[r2SCAN] orthorhombic CdP2: electronic permittivity = 8.77; vs lab value: CdP2 (tetragonal): electronic permittivity = 7.7 (single crystal, along c, 300 K, infrared reflectivity oscillator fit)
[r2SCAN] K2Na3(CN2)2(N3) (space group P1): electronic permittivity = 2.65, lowest optical vibration = 64 cm⁻¹, highest vibration at Γ, with the longitudinal shift = 2204 cm⁻¹, frequency of Na in step with its own copies = 169 cm⁻¹
[r2SCAN] CsTlF4 (space group #38): electronic permittivity = 2.31, lowest optical vibration at Γ = 49 cm⁻¹, highest vibration at Γ, with the longitudinal shift = 523 cm⁻¹
[r2SCAN] Ca(SCN)2 (space group #71): electronic permittivity = 3.32